Computed values

[v2-sregTM] Au1 In1 La3 Mg2 Pt2 (space group Amm2): average DOS within approximately ±0.2 eV of the Fermi level = 0.704 states/eV per atom
[r²SCAN+D4] lanthanum(III) iodide (space group Cmcm), two-dimensional structure, 3 layers: electron affinity χ = 3.89 eV
[HSE] AgCu2PS4 (space group Pmn21), Hg substituting for Ag, 1 in 4: calculated energy gap between occupied and unoccupied states = 0.000 eV
[r²SCANh+SOC] Sn3PtS7Te (space group R3m), neutral S vacancy (site 2 of 3), 24-atom cell: calculated largest gap near E_F = 1.277 eV, calculated energy gap between occupied and unoccupied states = 1.277 eV